{"compound": "Al at the Σ3 (110) twist grain boundary in bcc Mo", "system": "substituting for Mo, 2.37 solute atoms per nm²", "method": "r2SCAN + Landauer transport", "remark": "this method missed its lab check on pure metals' clean boundaries; the solute hardly binds there; the solute's site lies off the boundary plane; may not be converged", "specific resistance added to the clean boundary's [fΩ m²]": 0.189, "specific resistance [fΩ m²]": 0.949, "mean electron reflection probability [%]": 52.3, "Landauer conductance per area [×10¹⁵ S/m²]": 0.5515}
{"compound": "Si at the Σ3 (112)[1-10] symmetric tilt grain boundary in fcc Cu", "system": "substituting for Cu, 6.39 solute atoms per nm²", "method": "PBEsol + Landauer transport", "remark": "the same calculation in r2SCAN missed its lab check on pure metals' clean boundaries; may not be converged", "specific resistance added to the clean boundary's [fΩ m²]": 0.291, "specific resistance [fΩ m²]": 0.395, "mean electron reflection probability [%]": 30.8, "Landauer conductance per area [×10¹⁵ S/m²]": 0.7809}
{"compound": "N at the (20-21)[1-210] symmetric tilt grain boundary in hcp Ru", "system": "interstitial, 1.39 solute atoms per nm²", "method": "LAK + Landauer transport", "remark": "the same calculation in r2SCAN missed its lab check on pure metals' clean boundaries; may not be converged", "specific resistance added to the clean boundary's [fΩ m²]": 0.024, "specific resistance [fΩ m²]": 0.490, "mean electron reflection probability [%]": 42.4, "Landauer conductance per area [×10¹⁵ S/m²]": 0.8660}
{"compound": "N at the Σ9 (221)[1-10] symmetric tilt boundary in face-centred cubic Rh", "system": "interstitial, 4.62 solute atoms/nm²", "method": "LAK + Landauer transport", "remark": "the same calculation in r2SCAN missed its lab check on pure metals' clean boundaries; may not be converged", "specific resistance added to the clean boundary's [fΩ m²]": 0.142, "specific resistance [fΩ m²]": 0.539, "mean electron reflection probability [%]": 55.1, "Landauer conductance per area [×10¹⁵ S/m²]": 1.022}
{"compound": "Σ3 (112) symmetric tilt grain boundary about the [1-10] axis in CsCl-type RuAl, with Si substituting for Ru", "system": "solute coverage 4.59 atoms/nm²", "method": "PBEsol + Landauer transport", "remark": "the same calculation in r2SCAN missed its lab check on pure metals' clean boundaries; the solute changed the boundary's structure; may not be converged", "specific resistance added to the clean boundary's [fΩ m²]": 1.34, "specific resistance [fΩ m²]": 1.96, "mean electron reflection probability [%]": 72.9, "Landauer conductance per area [×10¹⁵ S/m²]": 0.3711}
{"compound": "molybdenum replacing aluminum at a Σ5 (310)[001] symmetrical tilt boundary in CsCl-structured NiAl", "system": "solute coverage 1.29 atoms/nm²", "method": "PBEsol + Landauer transport", "remark": "the same calculation in r2SCAN missed its lab check on pure metals' clean boundaries; may not be converged", "specific resistance added to the clean boundary's [fΩ m²]": 0.275, "specific resistance [fΩ m²]": 0.831, "mean electron reflection probability [%]": 45.5, "Landauer conductance per area [×10¹⁵ S/m²]": 0.5479}
{"compound": "Zn at the Σ5 (210)[001] symmetric tilt grain boundary in fcc Ir", "system": "substituting for Ir, 3.03 solute atoms per nm²", "method": "PBEsol + Landauer transport", "remark": "the same calculation in r2SCAN missed its lab check on pure metals' clean boundaries; may not be converged", "specific resistance added to the clean boundary's [fΩ m²]": 0.303, "specific resistance [fΩ m²]": 0.751, "mean electron reflection probability [%]": 60.8, "Landauer conductance per area [×10¹⁵ S/m²]": 0.8092}